First-principles data

We ran MACE-MPA-0+D3(BJ) (machine-learned potential) on SnSi₂O₆ in C2 (+0.5% [100] uniaxial strain) and found that its strain-induced change in total energy is 0.051 meV per atom and its applied uniaxial stress (σ > 0 for tension) is 0.238 GPa. We ran r²SCAN on W₃NbSe₈ in Pmm2 (remark: doubtful: it includes the strain energy of another functional's geometry) and found that its formation enthalpy is -0.7 eV atom⁻¹. When SnGe₅ in I4̄m2 is calculated with GGA-PBEsol, the calculated Eg is 0.0 eV. When FeLiS₂ in P3̄m1 is calculated with LDA, the lattice constant a is 3.345 Å, the c-axis lattice parameter is 5.505 Å, the crystallographic density Dx is 3.951 g/cm3, the mean NN distance is 2.314 Å, the minimum first-shell coordination distance d_min of Fe is 2.250 Å and the longest Fe–X distance (X = first-shell neighbor) is 2.250 Å.